Simulation summary

Formula & Space group & Method & Effective mass of electrons [m_e] \\
\hline
rhombohedral ordered Sr$_{0.5}$Ca$_{0.5}$TiF$_{6}$ & R$\bar{3}$m & r²SCAN+D3(BJ)-ATM & 5.25 \\